Computed values

formula & space group & functional & G$_{VRH}$ [GPa] & isotropic Young's modulus in the Voigt–Reuss–Hill (VRH) scheme [GPa] & maximum phonon frequency at Γ (simulation cell) [1/cm] & VRH Poisson's ratio & polycrystalline longitudinal elastic wave velocity v$_{l}$ [km s⁻¹] & transverse sound velocity v$_{t}$ of the polycrystalline aggregate [km s⁻¹] \\
\hline
MnRu2Zn & R-3m & MACE-MPA-0 (machine-learned potential) & 87.93 & 231.7 & 242.5 & 0.317 & 5.751 & 2.974 \\